Simulation summary

- Rb2Ni3S4 [Fmmm], -1.5% uniaxial strain along [010]: vdW-DF-cx (remark: doubtful) electron effective mass m* 1.11 m₀
- monoclinic Al4N3F3 [C2, No. 5], -2% (001) biaxial strain: DFT-PBE (remark: doubtful) energy relative to the unstrained structure 10.72 meV atom⁻¹